Calculated properties

r2SCAN+rVV10 predicts that CdCl(OH) in bilayer form has a shear stiffness of 12.3 GPa/nm and a gap between the layers' outermost nuclei of 1.96 Å.